Calculated properties

crystal, symmetry, case, theory, remark, ²⁷Al isotropic hyperfine coupling constant [MHz], axial hyperfine coupling constant b of ²⁷Al with A∥ = a + 2b [MHz]
alpha-Al₂O₃, -, "interstitial nitrogen, charge +2, spin 1/2, about C1 symmetry, nucleus: Al with 6 O at 1.84 to 2.03 Å, 2.6 Å from the atom with the most spin", DFT-HSE06, "a lower, rearranged state exists; the isotropic part lacks core polarization", 17.8, 1.77
wurtzite AlN, P63mc, "Ge on N's site, charge +2, spin 3/2, about C3v symmetry, nucleus: Al with 3 N at 1.84 Å and 1 Ge at 2.40 Å, 2.4 Å from the atom with the most spin, mean of 3 alike", DD-PBE0 on HSE06 geometries, the isotropic part lacks core polarization, 14.6, 6.75